compound	space group	system	functional	result
Ta2ZrC	Cmmm	-	LDA	electronic DOS in a window of about ±0.2 eV centered on the Fermi energy 0.548 states/eV per atom; Fermi velocity averaged over the Fermi surface 3.674 10⁵ m/s
InNa3Cl6	R-3	V_Cl (q = 0), 30-atom supercell	r2SCAN	total magnetic moment per cell 1.002 Bohr magnetons; largest atomic spin magnetic moment 0.353 Bohr magnetons
ScHf4In5	P4/mmm	neutral Sc vacancy, 40-atom cell, from the pure elements	PET-OMat-S (machine-learned potential)	formation energy E_f 1.32 eV
AgNi4Zr	F-43m	Cu_Ag, sublattice concentration 1/4	r2SCAN	lattice parameter a 6.750 angstrom; ⟨d_NN⟩ (dopant site, 16-fold coordination) 2.804 angstrom; volumetric strain based on volume per atom -1.212 %
CaMgPO4F	C2/c	neutral Ca-on-Mg antisite, 32-atom cell	PBEsol	calculated widest band gap in the vicinity of the Fermi level 5.821 eV; calculated HOMO-LUMO gap 5.821 eV
Ca5Ga	P4/mmm	(110) surface, 7.9 Å film	r2SCAN	vacuum work function 2.88 eV
InPd2	Pnma	Ni_Pd (site 1 of 2), sublattice concentration 1/16	r²SCAN+rVV10	electronic DOS in a window of about ±0.4 eV centered on the Fermi energy 0.398 states/eV per atom
ZrTl2Br6	R-3	Pb_Tl, sublattice concentration 1/8	rVV10	total magnetic moment per cell 1 Bohr magnetons; largest atomic spin magnetic moment 0.179 Bohr magnetons
Sn2YMg	I4/mmm	-	r2SCAN	lattice parameter a 4.559 angstrom; unit cell dimension c 9.440 angstrom
NbNiGe	Pnma	-	r2SCAN	lattice parameter a 6.296 angstrom; unit-cell edge length b 3.756 angstrom; unit cell dimension c 7.171 angstrom; mass per unit volume 8.782 g/cm^3; average nearest-neighbor distance 2.448 angstrom; average bond length from Nb to its 16 closest atoms 2.949 angstrom
ordered Hf0.5Zr0.5SSe	C2/m	-	HSE06+D3(BJ)	calculated bandgap energy 1.34 eV
M-fergusonite NbLuO4	-	Pd_Lu, sublattice concentration 1/4	HSE06	lattice parameter a 6.887 angstrom; unit-cell edge length b 10.95 angstrom; unit cell dimension c 4.980 angstrom; ⟨d_NN⟩ (dopant site, 8-fold coordination) 2.376 angstrom; volumetric strain based on volume per atom -0.601 %